Calculated properties

additional indium atom in the amorphous Ga2O3 matrix, defect charge +3, ensemble average over cells; r2SCAN (remark: a learned potential made the glass); In Bader charge, initial configuration of migration 1.98 e; total spin moment at the initial state (IS) of the hop 0.0 μB; distance between In and the closest neighboring atom in the initial configuration for migration 2.08 Å; strain energy of the amorphous host at the initial state of the hop 5.00 eV
beta-Ga2O3, Ca on the Ga site complexed with In on the Ga site, charge -1, on the Ga site with 6 O at 1.94 to 2.07 Å, atom: In with 6 O at 2.08 to 2.22 Å, part of the defect; r2SCAN; QTAIM atomic charge of In in the ground state 1.97 e
hydroxylated bixbyite In2O3(111), with 3.4 bridging OH per nm², surface In atom (bonded to 5 O, and to Cl of the adsorbate; 1.3 Å below the adsorbate-free surface's top heavy atom) beside reacted HCl (split into Cl (on In) and H (on O)), coverage 0.56 per nm²; r2SCAN on r2SCAN+rVV10 geometries (remark: other products may be lower); atoms-in-molecules (AIM) charge on In in the ground state 1.91 e; Bader charge on In in the core-hole state, including the charge of the hole 2.33 e
additional indium atom in the amorphous Ni50Zr50 matrix, relaxed from the largest voids, site-averaged; r2SCAN (remark: a learned potential made the glass); electrons lost by In at the lowest-barrier hop's transition state (Bader analysis) -0.67 e; atoms-in-molecules (AIM) volume of In at the saddle of the easiest diffusion jump 23.2 Å^3; magnetic moment of In at the easiest hop's saddle 0 μB; minimum In–neighbour separation at the saddle point of the most facile hop 2.56 Å
MoP (#187), vacancy-mediated In diffusion, substituting for P, as a complex with a vacant P site; r2SCAN; indium Bader net charge in the minimum-energy state 0.08 e; local magnetic moment on In in the most stable configuration 0 μB; relaxation volume in the lowest-energy state 4.1 Å^3; minimum In-Mo distance in the ground state 2.62 Å; minimum In-P distance in the ground state 3.12 Å
In on Cu's site in amorphous Cu50Ta50, mean over sites; r2SCAN (remark: a learned potential made the glass); Bader charge of In -0.17 e; In Bader volume 17.6 Å^3; magnetic moment on In 0 μB; distance from In to its nearest neighbor 2.52 Å
additional indium atom in the amorphous La2Si2O7 matrix, in the +2 charge state, mean over the most stable site of each cell; r2SCAN (remark: a learned potential made the glass); Bader charge of In 1.36 e; net spin moment 1 μB
HfC (#225), added In atom, in a C site, the original C pushed off it; r2SCAN; Bader charge on In -0.32 e; magnetic moment on the In atom 0 μB; trace of the relaxation volume tensor 25.1 Å^3; nearest In–C separation 2.22 Å; nearest In–Hf separation 2.57 Å
AlN(10-10) with one NH2 on each surface Al atom and one H on each surface N atom, In atom (bonded to 3 C, and to N of the surface) of intact adsorbed InMe3, areal coverage of 1.08 per square nanometer; r2SCAN on r2SCAN+rVV10 geometries; atoms-in-molecules (AIM) charge on In in the ground state 1.25 e; Bader charge on In in the core-hole state, including the charge of the hole 1.61 e; number of electrons gained by the adsorbate on core-hole formation from Bader analysis, which overestimates the charge transfer 0.16
W(110), with half a layer of O in threefold hollows (2×1), In atom (in C2H6In; bonded to 2 C, and to 3 W of the surface) of the adsorbed product of the step InMe3 → InMe2* + Me*, coverage 0.88 per nm²; r2SCAN on r2SCAN+rVV10 geometries (remark: the product may have lower forms); atoms-in-molecules (AIM) charge on In in the ground state 0.90 e; Bader charge on In in the core-hole state, including the charge of the hole 0.99 e; number of electrons gained by the adsorbate on core-hole formation from Bader analysis, which overestimates the charge transfer 0.85
RuSi (#221), vacancy-mediated In diffusion, substituting for Si, as a complex with a vacant Si site; r2SCAN; indium Bader net charge in the minimum-energy state 0.71 e; local magnetic moment on In in the most stable configuration 0 μB; relaxation volume in the lowest-energy state 2.2 Å^3; minimum In-Ru distance in the ground state 2.60 Å; minimum In-Si distance in the ground state 2.93 Å
Mo3Al (#223), vacancy-mediated In diffusion, substituting for Mo, as a complex with a vacant Mo site; r2SCAN; indium Bader net charge in the minimum-energy state -0.21 e; local magnetic moment on In in the most stable configuration 0 μB; relaxation volume in the lowest-energy state 0.8 Å^3; minimum In-Al distance in the ground state 2.70 Å; minimum In-Mo distance in the ground state 2.88 Å